First-principles data

Q: What does r²SCAN on r²SCAN+rVV10 geometries give for a surface Ni atom (bonded to 4 Si, and to Cl of the adsorbate; 0.2 Å above the adsorbate-free surface's top heavy atom) beside reacted TaCl5 (split into Cl3Ta (on Ni and Si) and 2 × Cl (on Si)) on clean NiSi(010) slab (Miller indices referred to the Pnma cell with b shortest) (θ = 0.89 nm⁻²) (remark: the thin slab distorts; the surface is metastable, as it has a lower form; other products may be lower)?
A: The Ni Bader charge (ground state) is -0.29 e and the Q_Bader of Ni (final state, incl. core-hole charge) is 0.07 e.

Task: estimate the r²SCAN on r²SCAN+rVV10 geometries result for a surface Ni atom (bonded to 6 Al and 4 Ni, and to Cl of the adsorbate; 0.2 Å below the adsorbate-free surface's top heavy atom; one of 2 alike) beside reacted SOCl2 (split into OS (on Al and Ni) and 2 × Cl (on Al and Ni)) on bare NiAl(110) (coverage 1.08 per nm²) (remark: other products may be lower).
Answer: Ni Bader charge (ground state) -1.40 e, Q_Bader of Ni (final state, incl. core-hole charge) -0.64 e and spread of initial-state Ni 2p3/2 binding-energy shifts over like sites (maximum minus minimum) 0.09 eV